formula, system, functional, remark, result
β-Si3N4(0001) with 6.0 NH2 and 6.0 NH per nm², "band of the rock of CH3 bonded to Si (mixed with the bend of NH bonded to two Si; the 3rd highest in wavenumber of 3 such; one mode per cell) at the reacting site after the step N-H* + SiMe3Cl → N-SiMe3* + HCl, 1.5 nm² cell", rev-vdW-DF2, "such values missed their lab check in r2SCAN+rVV10; the product may have lower forms; less sure, as it couples to atoms that were held", wave number (harmonic) 662 cm^-1
GaN, "Mg–Mn defect pair (Mg_Ga–Mn_Ga), charge -1, spin 2, about Cs symmetry, nucleus: N with 1 Mn at 1.89 Å, 2 Ga at 1.92 Å and 1 Mg at 2.09 Å, 1.89 Å from the atom with the most spin", DFT-HSE06, -, ¹⁴N A-tensor eigenvalue of smallest magnitude -0.05 MHz; ¹⁴N HFC principal value Aii (second largest in magnitude) 1.02 MHz; largest-magnitude principal value of the ¹⁴N hyperfine tensor -5.87 MHz; core-polarization correction to the ¹⁴N Fermi-contact hyperfine coupling 1.30 MHz
amorphous Al2O3/amorphous InGa3Zn2O8 heterostructure, In atom (bonded to 6 O at 2.05 to 2.49 Å; 2.5 Å from the defect's centre; 1.5 Å into the amorphous InGa3Zn2O8 from the interface) at an O vacancy with added 2 H (charge +2; 0.1 Å into the amorphous Al2O3 from the interface) in a stack, PBEsol ΔSCF on HSE06 geometries, atoms' shifts narrowly missed their lab check; one small model of the interface; includes a wider rearrangement of the stack, "In 3d BE shift vs. the same atom without the defect 0.72 eV; In 3d initial-state shift referenced to the same atom without the defect 0.77 eV; screening part of the defect-induced In 3d core-level shift (same atom, with vs. without the defect) -0.05 eV"
"two-layer HfSSe on SnS2 heterostructure in the AbC AcB stacking, with S-Hf-Se sequence from the bottom in the top layer", "stacking listed bottom to top, anions in uppercase, layers strained to a common in-plane lattice constant", HSE06 on r2SCAN+rVV10 geometries, not checked against measurements, theoretical band gap 1.27 eV